Simulation summary

With DFT-r2SCAN, we obtain for the neutral point defect V$_\text{Nb}$ (next to 8 Nb) in Nb$_{3}$Mo (Fm-3m, No. 225) (32-atom simulation cell, Mo-rich chemical potentials) a ΔE$_{f}$ of 2.33 eV.
With rMS-RPBEl, we obtain for a neutral Li interstitial in Sc2AsSb (P63/mmc) (32-atom cell, from the pure elements) (remark: doubtful: it includes the strain energy of another functional's geometry) a ΔE$_{f}$ of -0.10 eV.
Calculations on the neutral point defect V$_\text{Te}$ (site 3 of 5) in Hg$_{2}$Zn$_{4}$SeTe$_{5}$ (P3m1, No. 156) (36-atom supercell, referenced to the pure elements) with DFT-r2SCAN (remark: doubtful: the cell, or its vacuum, may be too small for this result) yield a ΔE$_{f}$ of 1.89 eV.
Calculations on the neutral point defect Ti$_\text{Nb}$ in HfTi$_{4}$NbN$_{6}$ (P4mm, No. 99) (48-atom supercell, referenced to the pure elements) with DFT-r2SCAN (remark: doubtful) yield a ΔE$_{f}$ of -1.69 eV.
Calculations on the neutral point defect V$_\text{Sb}$ (4-fold site) in Ba$_{2}$ScPd$_{4}$Sb$_{3}$ (P-4m2, No. 115) (30-atom supercell, referenced to the pure elements) with DFT-PBEsol yield a ΔE$_{f}$ of 4.01 eV.
Calculations on the neutral point defect V$_\text{Pt}$ in FeRh$_{2}$Pt (P4/mmm, No. 123) (32-atom supercell, referenced to the pure elements) with DFT-r2SCAN yield a ΔE$_{f}$ of 2.67 eV.
Calculations on the neutral point defect V$_\text{Ni}$ in sigma-Ni$_{2}$P$_{2}$O$_{7}$ (P2$_{1}$/c, No. 14) (44-atom supercell, referenced to the pure elements) with r2SCAN+rVV10 (remark: not the ground state; doubtful: it includes the strain energy of another functional's geometry) yield a ΔE$_{f}$ of 4.91 eV.
Calculations on the neutral point defect Mg$_\text{La}$ in Ca$_{3}$Mg$_{8}$La (R3m, No. 160) (48-atom supercell, referenced to the pure elements) with SevenNet-l3i5 (machine-learned potential) yield a ΔE$_{f}$ of 0.50 eV.
Calculations on the neutral point defect Cu$_\text{i}$ in NbVI$_{6}$ (P-31m, No. 162) (24-atom supercell, referenced to the pure elements) with r2SCAN+D3(BJ)-ATM (remark: doubtful) yield a ΔE$_{f}$ of 0.89 eV.
With r2SCAN+SOC, we obtain for the neutral point defect V$_\text{Hf}$ in HfZrNb$_{2}$Sn$_{2}$ (I4mm, No. 107) (30-atom supercell, referenced to the pure elements) (remark: doubtful: it includes the strain energy of another functional's geometry) a ΔE$_{f}$ of 2.83 eV.
With TM, we obtain for the neutral point defect V$_\text{Ir}$ in Ca$_{3}$Ir$_{2}$Ga (R-3c, No. 167) (24-atom supercell, referenced to the pure elements) (remark: doubtful: it includes the strain energy of another functional's geometry) a ΔE$_{f}$ of 0.93 eV.
Calculations on the neutral point defect Se$_\text{Te}$ in Mo$_{2}$Se$_{3}$Te (Pm, No. 6) (24-atom supercell, referenced to the pure elements) with DFT-r2SCAN (remark: doubtful: it includes the strain energy of another functional's geometry) yield a ΔE$_{f}$ of -0.39 eV.
With r2SCAN+SOC, we obtain for a neutral Zr vacancy (8-fold site) in Ni2Zr3Ge4 (C2/m) (27-atom cell, from the pure elements) (remark: doubtful: it includes the strain energy of another functional's geometry) a ΔE$_{f}$ of 2.47 eV.
Calculations on the neutral point defect V$_\text{Ge}$ in FeNi$_{6}$Ge (P4/mmm, No. 123) (32-atom supercell, referenced to the pure elements) with DFT (LDA) (remark: doubtful: it includes the strain energy of another functional's geometry) yield a ΔE$_{f}$ of 3.16 eV.
With r2SCAN+rVV10, we obtain for the neutral point defect V$_\text{Y}$ in Y$_{2}$Ni$_{2}$O$_{7}$ (Fd-3m, No. 227) (44-atom supercell, referenced to the pure elements) a ΔE$_{f}$ of 14.19 eV.
With DFT-r2SCAN, we obtain for a neutral Y vacancy (next to 3 Ge, 2 Se and 1 Te) in Y6Ge3Se2Te (C2/m) (36-atom cell, from the pure elements) a ΔE$_{f}$ of 5.04 eV.
With GAM, we obtain for the neutral point defect O$_\text{i}$ in TlGeVCl$_{6}$ (P312, No. 149) (27-atom supercell, referenced to the pure elements) (remark: doubtful: it includes the strain energy of another functional's geometry) a ΔE$_{f}$ of 0.77 eV.
Calculations on a neutral Ni-on-Pd antisite in TiPdNiSn (F-43m) (32-atom cell, from the pure elements) with MS-PBEl (remark: doubtful: it includes the strain energy of another functional's geometry) yield a ΔE$_{f}$ of 0.31 eV.
With DFT-r2SCAN, we obtain for the neutral point defect O$_\text{i}$ in TiCuAl$_{5}$ (R3m, No. 160) (28-atom supercell, referenced to the pure elements) a ΔE$_{f}$ of -3.05 eV.
With rVV10, we obtain for the neutral point defect V$_\text{Mg}$ (site 2 of 2) in MgZn$_{2}$O$_{3}$ (Amm2, No. 38) (24-atom supercell, referenced to the pure elements) a ΔE$_{f}$ of 7.64 eV.
Calculations on the neutral point defect V$_\text{Al}$ (site 3 of 3) in LaY$_{2}$Al$_{9}$ (C2/m, No. 12) (36-atom supercell, referenced to the pure elements) with optB88-vdW (remark: doubtful: it includes the strain energy of another functional's geometry) yield a ΔE$_{f}$ of 1.12 eV.
Calculations on the neutral point defect V$_\text{Pt}$ (site 3 of 3) in La$_{2}$Pt$_{4}$ZnGa$_{3}$ (P-4m2, No. 115) (30-atom supercell, referenced to the pure elements) with PET-OMAD-S (machine-learned potential) yield a ΔE$_{f}$ of 1.96 eV.
With DFT-r2SCAN, we obtain for the neutral point defect V$_\text{Te}$ (site 1 of 6) in Cd$_{4}$HgZnTe$_{6}$ (Cm, No. 8) (36-atom supercell, referenced to the pure elements) a ΔE$_{f}$ of 2.85 eV.
Calculations on the neutral point defect Ca$_\text{Au}$ in CaAuAl (Pnma, No. 62) (24-atom supercell, referenced to the pure elements) with SevenNet-l3i5 (machine-learned potential) yield a ΔE$_{f}$ of 2.64 eV.
Calculations on the neutral point defect Ca$_\text{In}$ in Ca$_{2}$InBiN (P4/mmm, No. 123) (30-atom supercell, referenced to the pure elements) with MACE-MPA-0 (machine-learned potential) yield a ΔE$_{f}$ of -2.00 eV.
Calculations on the neutral point defect Ru$_\text{Al}$ (next to 6 Al, 4 Cu and 4 Ru) in Ru$_{2}$Co$_{2}$CuAl$_{5}$ (P4/mmm, No. 123) (40-atom supercell, referenced to the pure elements) with PET-OMat-S (machine-learned potential) yield a ΔE$_{f}$ of 1.76 eV.
Calculations on the neutral point defect V$_\text{Pd}$ in PdSn$_{2}$ (Fm-3m, No. 225) (24-atom simulation cell, Sn-rich chemical potentials) with DFT-r2SCAN yield a ΔE$_{f}$ of 0.58 eV.
Calculations on a neutral Pd vacancy (13-fold site) in Pd3Al (P4/mbm) (32-atom cell, Pd-rich) with DFT-PBEsol yield a ΔE$_{f}$ of 1.65 eV.
With DFT-HSE06, we obtain for the neutral point defect V$_\text{Cu}$ in PtNiCuAl (Pmmm, No. 47) (32-atom supercell, referenced to the pure elements) (remark: doubtful: it includes the strain energy of another functional's geometry) a ΔE$_{f}$ of 1.50 eV.
With DFT-r2SCAN, we obtain for a neutral Al vacancy (site 7 of 7) in InAl7P2As6 (R3m) (48-atom cell, from the pure elements) a ΔE$_{f}$ of 4.70 eV.
Calculations on the neutral point defect V$_\text{Te}$ in Sn$_{2}$S$_{3}$Te (P3m1, No. 156) (24-atom supercell, referenced to the pure elements) with DFT-PBEsol (remark: doubtful: it includes the strain energy of another functional's geometry) yield a ΔE$_{f}$ of 0.40 eV.
With DFT-PBEsol, we obtain for a neutral P vacancy (site 2 of 3) in La6P5S (C2/m) (36-atom cell, from the pure elements) a ΔE$_{f}$ of 3.40 eV.